Zn2PbRbCsS4 (Cm) by DFT (LDA) (remark: doubtful: it includes the strain energy of another functional's geometry) => mixing enthalpy with respect to C2/m Cs2PbZn2S4 and C2/m Rb2PbZn2S4 2.564 meV/atom